compound	case	theory	remark	¹⁷O Fermi contact term [MHz]	¹⁷O hyperfine principal value (smallest in magnitude) [MHz]	¹⁷O hyperfine principal value (intermediate in magnitude) [MHz]	oxygen-17 principal hyperfine parameter A of largest magnitude [MHz]
gallium zinc oxide (amorphous, 1 Ga per 1 Zn)	O atom (neighbours Ga at 1.80 Å (which has 4 O), Ga at 1.86 Å (3 O), Zn at 2.03 Å (5 O); 3.07 Å from the defect) at an O vacancy (charge +1; the missing O was bonded to 2 Ga and 1 Zn; nearest metals Ga at 1.7 Å, Ga at 2.9 Å, Zn at 3.0 Å, Ga at 3.0 Å and Ga at 3.7 Å)	r²SCAN	not checked against measurements; a learned potential made the glass; this form is never the stable one in HSE06	-53.3	-43.9	-44.4	-71.6
amorphous InGaZnO4 of low density (5.53 g/cm³)	O atom (neighbours Ga at 1.81 Å (which has 4 O), Zn at 1.95 Å (4 O), In at 2.12 Å (4 O); 4.93 Å from the defect) at an O vacancy holding one H (charge 0; as H on metal; the missing O was bonded to 1 In, 1 Ga and 1 Zn; nearest metals Zn at 1.8 Å, In at 2.4 Å, Ga at 2.8 Å, In at 3.2 Å and Zn at 3.4 Å)	r²SCAN	not checked against measurements; a learned potential made the glass; it may ionize in a larger cell; this form is never the stable one in HSE06	-93.0	-79.0	-79.0	-121